According to transition-state theory on r2SCAN+rVV10, the etch step (*O)2SiF2 + HCl(g) → (*O)SiClF2 + *OH (HCl breaking the Si-O back bond; once the site has reacted with 1 HF) on hydroxylated α-cristobalite SiO<sub>2</sub>(101) with 4.9 single silanols per nm² (1.63 nm² slab cell) (remark: this method missed its lab check on barriers) has a log10 of the pseudo-first-order rate constant in s⁻¹ per free site, from the gas at 1 Torr and 25 °C of -16.7, a log10 of the pseudo-first-order rate constant in s⁻¹ per free site, from the gas at 1 Torr and 250 °C of -8.6, a log10 of the pseudo-first-order rate constant in s⁻¹ per free site, from the gas at 1 Torr and 600 °C of -4.2, a log10 k<sub>ads</sub>→TS (s⁻¹) at 25 °C, adsorbed state as reactant of -14.7, a log10 k<sub>ads</sub>→TS (s⁻¹) at 250 °C, adsorbed state as reactant of -3.3 and a log10 k<sub>ads</sub>→TS (s⁻¹) at 600 °C, adsorbed state as reactant of 2.7.

At the transition-state theory on RPBE//r2SCAN+rVV10 level, the etch step (*Ge)(*GeH)(*Si)Si(OH) + HF(g) → (*GeH)(*Si)SiF(OH) + *GeH (HF breaking the Si-Ge back bond) on (OH + H)/Si<sub>0.5</sub>Ge<sub>0.5</sub>(100) (one Si–OH and one Ge–H per dimer, alternate sides of the row) (target Si bound before the step to O at 1.66 Å, another Si at 2.36 Å and two Ge neighbours at 2.39 and 2.47 Å, 2.39 Å bond severed, in-plane cell area 1.22 nm²) (remark: r2SCAN+rVV10 missed its lab check on barriers; one random arrangement of the alloy) shows a common logarithm of the rate in s⁻¹ per empty site for crossing the barrier from the gas at 1 Torr and 25 °C of -19.0, a common logarithm of the rate in s⁻¹ per empty site for crossing the barrier from the gas at 1 Torr and 250 °C of -9.8, a common logarithm of the rate in s⁻¹ per empty site for crossing the barrier from the gas at 1 Torr and 600 °C of -4.8, a log10 of the elementary-step rate constant in s⁻¹ from the adsorbed state at T = 25 °C of -13.5, a log10 of the elementary-step rate constant in s⁻¹ from the adsorbed state at T = 250 °C of -2.4 and a log10 of the elementary-step rate constant in s⁻¹ from the adsorbed state at T = 600 °C of 3.6.

At the transition-state theory on rev-vdW-DF2//r2SCAN+rVV10 level, the reaction GeCl4(g) → GeCl3* + Cl* (dissociative adsorption) at two bonded surface atoms (bare Ge and bare Ge) on otherwise H-passivated Ge(110) surface (in-plane supercell area 1.36 nm²) (remark: r2SCAN+rVV10 missed its lab check on barriers) shows a lg(r/s⁻¹) per free surface site, gas → TS, 1 Torr, 300 °C of 1.5, a lg(r/s⁻¹) per free surface site, gas → TS, 1 Torr, 400 °C of 1.5, a lg(r/s⁻¹) per free surface site, gas → TS, 1 Torr, 500 °C of 1.5, a log10 k<sub>ads</sub>→TS (k in s⁻¹) at 300 °C of 9.9, a log10 k<sub>ads</sub>→TS (k in s⁻¹) at 400 °C of 10.2 and a log10 k<sub>ads</sub>→TS (k in s⁻¹) at 500 °C of 10.5.

According to transition-state theory on RPBE//r2SCAN+rVV10, the reaction AsH3(g) → AsH2* + H* (dissociative adsorption) at the two atoms of one dimer (bare Si and bare Si) on clean Si(001)-(2×1) with one subsurface C atom just below the reaction site (in-plane supercell area 2.36 nm²) (remark: r2SCAN+rVV10 missed its lab check on barriers) has a lg(r/s⁻¹) per free surface site, gas → TS, 1 Torr, 400 °C of 0.6, a lg(r/s⁻¹) per free surface site, gas → TS, 1 Torr, 600 °C of 1.1, a lg(r/s⁻¹) per free surface site, gas → TS, 1 Torr, 800 °C of 1.4, a lg(r/s⁻¹) per free surface site, gas → TS, 1 Torr, 1000 °C of 1.7 and a log10 k<sub>ads</sub>→TS (k in s⁻¹) at 400 °C of 9.7.

According to transition-state theory on ωB97M-V//r2SCAN+rVV10, the reaction SiCl2(g) + H* → SiHCl2* (insertion in a surface bond) at a surface Si atom on hydrogen-passivated silicon (001) 2×1 surface at −1.5% strain parallel to the surface (in-plane supercell area 2.29 nm²) (remark: not checked against measurements) has a lg(r/s⁻¹) per free surface site, gas → TS, 1 Torr, 400 °C of -1.1, a lg(r/s⁻¹) per free surface site, gas → TS, 1 Torr, 600 °C of -0.5, a lg(r/s⁻¹) per free surface site, gas → TS, 1 Torr, 800 °C of 0.0, a lg(r/s⁻¹) per free surface site, gas → TS, 1 Torr, 1000 °C of 0.3, a log10 k<sub>ads</sub>→TS (k in s⁻¹) at 400 °C of 6.8 and a log10 k<sub>ads</sub>→TS (k in s⁻¹) at 600 °C of 8.1.

At the transition-state theory on HSE06-D3(BJ)//r2SCAN+rVV10 level, the ligand transfer F* + BCl3 → Cl* + BFCl2, which hands Cl to a top Al atom (originally bonded to 3 O and 3 F) on fluorinated α-Al<sub>2</sub>O<sub>3</sub>(0001) with 15.3 F/nm² (1.37 nm² slab cell) (remark: r2SCAN+rVV10 missed its lab check on barriers; a surface atom is also pulled from its site) shows a log10 of the pseudo-first-order rate constant in s⁻¹ per free site, from the gas at 1 Torr and 150 °C of -27.2, a log10 of the pseudo-first-order rate constant in s⁻¹ per free site, from the gas at 1 Torr and 250 °C of -21.6, a log10 of the pseudo-first-order rate constant in s⁻¹ per free site, from the gas at 1 Torr and 350 °C of -17.8, a log10 k<sub>ads</sub>→TS (s⁻¹) at 150 °C, adsorbed state as reactant of -20.6, a log10 k<sub>ads</sub>→TS (s⁻¹) at 250 °C, adsorbed state as reactant of -14.3 and a log10 k<sub>ads</sub>→TS (s⁻¹) at 350 °C, adsorbed state as reactant of -10.1.

At the transition-state theory on RPBE//r2SCAN+rVV10 level, the ligand transfer F* + GeCl4 → Cl* + GeFCl3, which hands Cl to a top Hf atom (originally bonded to 6 F) on (100) HfF<sub>4</sub> (1.52 nm² slab cell) (remark: r2SCAN+rVV10 missed its lab check on barriers; the products lie above the transition state) shows a log10 of the pseudo-first-order rate constant in s⁻¹ per free site, from the gas at 1 Torr and 150 °C of -16.0, a log10 of the pseudo-first-order rate constant in s⁻¹ per free site, from the gas at 1 Torr and 250 °C of -12.9 and a log10 of the pseudo-first-order rate constant in s⁻¹ per free site, from the gas at 1 Torr and 350 °C of -10.8.

According to transition-state theory on rev-vdW-DF2//r2SCAN+rVV10, the reaction N-H* + AlMe2Cl → N-AlMeCl* + CH4 (first ligand exchange) on AlN(10-10) surface terminated by one NH<sub>2</sub> per top-layer Al and one H per top-layer N (in-plane supercell area 0.93 nm²) (remark: r2SCAN+rVV10 missed its lab check on barriers) has a lg(r/s⁻¹) per free surface site, gas → TS, 1 Torr, 300 °C of 2.2, a lg(r/s⁻¹) per free surface site, gas → TS, 1 Torr, 400 °C of 1.8, a log10 k<sub>ads</sub>→TS (k in s⁻¹) at 100 °C of -2.2, a log10 k<sub>ads</sub>→TS (k in s⁻¹) at 200 °C of 1.0, a log10 k<sub>ads</sub>→TS (k in s⁻¹) at 300 °C of 3.1 and a log10 k<sub>ads</sub>→TS (k in s⁻¹) at 400 °C of 4.5.

According to transition-state theory on RPBE//r2SCAN+rVV10, the reaction NH3(g) + CH3* → NH2* + CH4(g) (exchange with a surface group; the molecule's H atom bonds to the surface group's C atom, and the rest of the molecule stays on the surface) at a surface Ga atom on otherwise H-terminated GaN(0001) under +1.5% in-plane strain (three-quarters of the surface atoms H-terminated, an adjacent Ga among them, A = 1.08 nm² per cell) (remark: not checked against measurements) has a lg(r/s⁻¹) per free surface site, gas → TS, 1 Torr, 700 °C of 0.1, a lg(r/s⁻¹) per free surface site, gas → TS, 1 Torr, 900 °C of 0.4, a lg(r/s⁻¹) per free surface site, gas → TS, 1 Torr, 1100 °C of 0.7, a log10 k<sub>ads</sub>→TS (k in s⁻¹) at 700 °C of 6.0, a log10 k<sub>ads</sub>→TS (k in s⁻¹) at 900 °C of 7.2 and a log10 k<sub>ads</sub>→TS (k in s⁻¹) at 1100 °C of 8.1.

According to transition-state theory on rev-vdW-DF2//r2SCAN+rVV10, the reaction O-H* + MoO2Cl2 → O-MoO2Cl* + HCl (first ligand exchange) on hydroxylated monoclinic HfO<sub>2</sub>(001) with 7.6 bridging OH/nm² (in-plane supercell area 1.06 nm²) (remark: r2SCAN+rVV10 missed its lab check on barriers; a lower path may exist) has a lg(r/s⁻¹) per free surface site, gas → TS, 1 Torr, 400 °C of 1.3, a log10 k<sub>ads</sub>→TS (k in s⁻¹) at 100 °C of -7.0, a log10 k<sub>ads</sub>→TS (k in s⁻¹) at 200 °C of -2.5, a log10 k<sub>ads</sub>→TS (k in s⁻¹) at 300 °C of 0.4 and a log10 k<sub>ads</sub>→TS (k in s⁻¹) at 400 °C of 2.4.

At the transition-state theory on r2SCAN+rVV10 level, the etch step *PH + HBr(g) → Br (on 2 In) + *PH-H (HBr splitting its H-Br bond) on InP(100)-(2×2), ending in P dimers with one H each (1.39 nm² slab cell) (remark: not checked against measurements) shows a log10 of the pseudo-first-order rate constant in s⁻¹ per free site, from the gas at 1 Torr and 25 °C of 1.9, a log10 of the pseudo-first-order rate constant in s⁻¹ per free site, from the gas at 1 Torr and 250 °C of 2.3, a log10 of the pseudo-first-order rate constant in s⁻¹ per free site, from the gas at 1 Torr and 600 °C of 2.6, a log10 k<sub>ads</sub>→TS (s⁻¹) at 25 °C, adsorbed state as reactant of 3.8, a log10 k<sub>ads</sub>→TS (s⁻¹) at 250 °C, adsorbed state as reactant of 7.6 and a log10 k<sub>ads</sub>→TS (s⁻¹) at 600 °C, adsorbed state as reactant of 9.7.

At the transition-state theory on HSE06-D3(BJ)//r2SCAN+rVV10 level, the etch step (*N)2(*NH)SiF + H2O(g) → (*N)2SiF(OH)···*NH2 (H2O adding across the Si-N back bond (to *NH)) on β-phase Si<sub>3</sub>N<sub>4</sub> (0001) surface functionalized with OH at 6.0 groups/nm² and NH at 6.0 groups/nm² (A<sub>cell</sub> = 1.50 nm²) (remark: r2SCAN+rVV10 missed its lab check on barriers; the surface is metastable, as it has a lower form) shows a common logarithm of the rate in s⁻¹ per empty site for crossing the barrier from the gas at 1 Torr and 25 °C of -20.9, a common logarithm of the rate in s⁻¹ per empty site for crossing the barrier from the gas at 1 Torr and 250 °C of -11.1, a common logarithm of the rate in s⁻¹ per empty site for crossing the barrier from the gas at 1 Torr and 600 °C of -5.8, a log10 of the elementary-step rate constant in s⁻¹ from the adsorbed state at T = 25 °C of -18.5, a log10 of the elementary-step rate constant in s⁻¹ from the adsorbed state at T = 250 °C of -5.4 and a log10 of the elementary-step rate constant in s⁻¹ from the adsorbed state at T = 600 °C of 1.6.